Calculated properties

Formula	Symmetry	System	Functional	Remark	Result	lab value
MgCdZnO₃	P2₁, no. 4	under biaxial strain of -3% in the (001) plane	vdW-DF-C09	-	direction-averaged hole mass m_h (harmonic mean) 0.726 m_0	-
CdI2-type hafnium diselenide	-	-	r2SCAN+D3(BJ)	-	direction-averaged hole mass m_h (harmonic mean) 0.326 m_0	-
Rb₂PdF₆	Fm3̄m, no. 225	-	LDA	doubtful	direction-averaged hole mass m_h (harmonic mean) 5.668 m_0	-
Mg₂AsF	R3m, no. 160	-	PBE	-	direction-averaged hole mass m_h (harmonic mean) 0.279 m_0	-
orthorhombic tridymite (silicon dioxide)	C222₁, no. 20	biaxially strained by +2% in the (001) plane, cell otherwise fixed	PBE	doubtful	direction-averaged hole mass m_h (harmonic mean) 2.670 m_0	-
Sr₂HgGa₂O₆	R3̄m, no. 166	with the lattice vectors of Ba₂HgGa₂O₆	PBE+D3	doubtful	direction-averaged hole mass m_h (harmonic mean) 1.288 m_0	-
Cd₄ZnTe₅	Cm, no. 8	-	PBEsol	-	direction-averaged hole mass m_h (harmonic mean) 0.150 m_0	-
Pb2TiSnO6	Amm2	-	PBE	doubtful	direction-averaged hole mass m_h (harmonic mean) 0.700 m_0	-
germanium monoselenide (GeSe)	-	isolated sheet, in-plane uniaxial ε = +0.8%, ⊥ shortest lattice translation	PBE	doubtful	direction-averaged hole mass m_h (harmonic mean) 1.760 m_0	-
zinc indium selenide (ZnIn₂Se₄)	Aem2, no. 39	-	PBE	doubtful	direction-averaged hole mass m_h (harmonic mean) 0.269 m_0	-
CdSn₃O₄	P4mm, no. 99	-	rev-vdW-DF2	-	direction-averaged hole mass m_h (harmonic mean) 0.977 m_0	-
K2NbBiO6	Fm-3m	-	PBE	doubtful	direction-averaged hole mass m_h (harmonic mean) 1.449 m_0	-
27R-silicon carbide	-	-	PBE	-	direction-averaged hole mass m_h (harmonic mean) 0.641 m_0	SiC (phase not stated): hole mass 1 m_e (mean value)
Cs₂Ge₂Br₃I₃	Cm, no. 8	under biaxial strain of -2.4% in the (001) plane	LDA	doubtful: the gap is so narrow that the bands may be inverted	direction-averaged hole mass m_h (harmonic mean) 0.083 m_0	-
HfSnI₈	P2, no. 3	-	PBE+D3(BJ)	doubtful	direction-averaged hole mass m_h (harmonic mean) 0.732 m_0	-
Al₃Se₂S	Cm, no. 8	-	PBE+D3(BJ)	-	direction-averaged hole mass m_h (harmonic mean) 0.473 m_0	-
Li₂MgSi₂O₆	R3̄, no. 148	at 3 GPa	PBE	-	direction-averaged hole mass m_h (harmonic mean) 2.610 m_0	-
Mg3ZnO4	Pm-3m	-	WC	doubtful	direction-averaged hole mass m_h (harmonic mean) 0.953 m_0	-
In₃P₂As	Imm2, no. 44	-	PBEsol+D3	-	direction-averaged hole mass m_h (harmonic mean) 0.072 m_0; G_H 29.18 GPa; isotropic Young's modulus in the Voigt–Reuss–Hill (VRH) scheme 76.04 GPa; Voigt-Reuss-Hill Poisson ratio ν_VRH 0.303; Vickers hardness (empirical model) 4.407 GPa	-
tungsten telluride (WTe₂)	-	isolated sheet, biaxial strain ε_∥ = -1.5%	PBE+SOC	-	direction-averaged hole mass m_h (harmonic mean) 0.329 m_0; strain energy E_s 5.515 meV per atom; mean normal membrane stress (tension positive) -1.620 N/m	-
pyrochlore Lu2Ti2O7	Fd-3m	-	vdW-DF2	doubtful	direction-averaged hole mass m_h (harmonic mean) 1.187 m_0	-
ScSi₂NbO₈	I4̄m2, no. 119	biaxially strained by -3.6% in the (110) plane, cell otherwise fixed	r2SCAN	-	direction-averaged hole mass m_h (harmonic mean) 2.348 m_0; strain energy E_s 51.80 meV per atom; average in-plane stress (tensile positive) -23.21 GPa	-
titanium tetrabromide (TiBr₄)	C2/c, no. 15	under biaxial strain of +2.4% in the (001) plane	r2SCAN+D3(BJ)	doubtful	direction-averaged hole mass m_h (harmonic mean) 1.089 m_0	-
AgLiTa₂O₆	Cmmm, no. 65	at 4 GPa	PBE	-	direction-averaged hole mass m_h (harmonic mean) 0.852 m_0	-